Computed values

- Rb2LaCl5 (Pnma): r²SCAN lattice thermal conductivity along the a axis at room temperature from the Boltzmann transport equation with r2SCAN 0.46 W m-1 K-1, κph(300 K) parallel to b from the Peierls–Boltzmann equation at the r²SCAN level 0.71 W m-1 K-1, lattice thermal conductivity along the c axis at room temperature (BTE, r2SCAN) 0.48 W m-1 K-1, r2SCAN BTE mean free path Λ50 at 50% thermal conductivity accumulation at room temperature 10.1 nm, average LTC at room temperature excluding isotope scattering, from r2SCAN Boltzmann transport calculations 0.55 W m-1 K-1, τ_4ph⁻¹/τ_tot⁻¹ for heat-carrying modes (r2SCAN-BTE, T = 300 K) 14.9 %
- chalcopyrite copper aluminium disulphide, gap: HSE06, wavelength: 589, thickness: 500: r²SCAN calculated Kane energy EP of the lowest direct interband transition 0.00 eV
- Al2SiTe (I-42d): r²SCAN calculated Kane energy EP of the lowest direct interband transition 0.00 eV
- Ge3P4 (P-43m): harmonic phonons in HSE06 (as a correction to r2SCAN's) 1D u_rms (Ge, 298 K, HSE06) 0.0842 Å, germanium phonon band centre (HSE06 hybrid functional) 192 cm-1
- BiSe2 (C2/m): optB86b-vdW D_calc 7.36 g/cm3, decomposition energy (negative if stable) 23 meV per atom
- Zn2GeSiAs4 (I-4): AMSET without the carriers' screening of phonons (r2SCAN's bands fitted to HSE06's, with spin-orbit coupling) μh (p = 10¹⁹ cm⁻³, 600 K, AMSET) 88 cm²/Vs
- CdIn4Sb4S (I-4), start: HSE06: G0W0@HSE06 with spin-orbit coupling class margin from G₀W₀ quasiparticle energies 0.38 eV, signed inversion gap at the G0W0 level (negative when bands are inverted) 0.38 eV
- chalcopyrite copper aluminum selenide: HSE06 a-axis lattice thermal conductivity at room temperature (BTE, HSE06) 5.18 W m-1 K-1, lattice thermal conductivity along the b axis at room temperature from the Boltzmann transport equation with HSE06 5.18 W m-1 K-1, HSE06 κph(300 K) along the crystallographic c axis from the Peierls–Boltzmann equation 5.82 W m-1 K-1, phonon mean-free-path at a normalised accumulated thermal conductivity of 0.5 at room temperature (Peierls–Boltzmann equation, HSE06) 146.2 nm, directionally averaged lattice thermal conductivity κL of the isotopically pure crystal at room temperature from the HSE06 phonon BTE 5.43 W m-1 K-1, HSE06-BTE ratio of four-phonon to total scattering for heat-conducting modes at room temperature 15.1 %
- AgZnInSe3 (Cm): r2SCAN+rVV10 heat of formation -0.6 eV atom⁻¹
- Ba2CuO2Cl (R-3m): HSE06 heat of formation -2.2 eV atom⁻¹
- chalcopyrite silver selenogallate: strained cells' levels (r2SCAN, without spin-orbit coupling) deformation potential constant E1 for electrons 5.7 eV
- Y4Ir3Ge (Amm2): r²SCAN rigidity modulus 32 GPa, Young's modulus of elasticity 86 GPa
- LiSrTl4 (Cmcm): G0W0@r2SCAN G0W0 electron lifetime at 2 eV 7.5 fs, electron inelastic mean free path λ at 2 eV in the G0W0 approximation 5.8 nm, electron inelastic mean free path λ at 5 eV in the G0W0 approximation 0.8 nm, quasihole lifetime at 2 eV from one-shot GW 3.3 fs, inelastic mean free path (IMFP) of 2 eV holes from G₀W₀ 1.7 nm
- triclinic magnesium pyrovanadate: r2SCAN, Reuss's bound at 300 K BR (300 K, r2SCAN) 74.3 GPa
- ZnBe2Se3 (Cc): derived from AMSET without the carriers' screening of phonons (r2SCAN's bands fitted to HSE06's, with spin-orbit coupling), and from the phonons' Boltzmann equation (r2SCAN) peak p-type ZT at 900 K with the lattice thermal conductivity scaled from 300 K 0.201
- Fe12SiB5 (Immm): r²SCAN volume 10 Å³ per atom